| crystal | symmetry | case | theory | result |
|---|---|---|---|---|
| delafossite RhCuO2 | R-3m | (11-23) face | r2SCAN+U | specific surface energy 1.7 J/m² |
| Rh2CuAgO4 | R-3m | - | r²SCAN | mass density 7.49 g/cm³; decomposition energy (negative if stable) 3 meV per atom; cohesive energy (E_coh) 4.39 eV atom⁻¹ |
| CeCmO4 | P4/nmm | - | r²SCAN | bulk elastic modulus 178 GPa |
| Mo6ZrS8 | P1 | - | r²SCAN | mass density 5.52 g/cm³; decomposition energy (negative if stable) -23 meV per atom; cohesive energy (E_coh) 5.18 eV atom⁻¹ |
| Zn4CdS5 | R3m | (11-23) face | r²SCAN | specific surface energy 0.6 J/m² |
| AuBSe2 | Pna2_1 | - | HSE | computed min. direct gap 2.43 eV; computed band gap with SOC 2.38 eV; mass density 7.70 g/cm³; decomposition energy (negative if stable) 194 meV per atom |
| Hf3B2O | P3m1 | - | r²SCAN | bulk elastic modulus 203 GPa |
| Ti2MgN3 | C2/m | - | r²SCAN | ΔHf -1.7 eV atom⁻¹ |